a-SiO2 surface with OH coverage of 4.1 nm⁻², etch step (*O)3SiF + H2O(g) + H2O(g) → (*O)2SiF(OH) + *OH + H2O(g) (H2O breaking the Si-O back bond, with a second H2O as the proton's relay), at the Si atom initially bonded to one F (1.58 Å) and three O (1.60, 1.61, 1.63 Å), 1.61 Å bond cleaved, 1.45 nm² surface cell by RPBE//r2SCAN+rVV10 (remark: not checked against measurements; one patch of a glass that a learned potential made; one site of one small amorphous model; the reference surface relaxed to a lower form; the surface is metastable, as it has a lower form) → co-adsorption energy of the two reactant molecules (negative if bound) -0.44 eV
low-density a-InGaZnO4 model with ρ = 5.24 g·cm⁻³, Ga atom (bonded to 5 O; 3.99 Å from the defect) at interstitial H (charge +1; as a hydroxyl; nearest metals Ga at 2.4 Å, In at 2.6 Å, Zn at 3.2 Å, Zn at 3.4 Å and Ga at 3.8 Å) by LAK on r2SCAN geometries (remark: such values missed their lab check; a learned potential made the glass; the structure isn't a minimum in HSE06) → ⁷¹Ga C_Q -27.1 MHz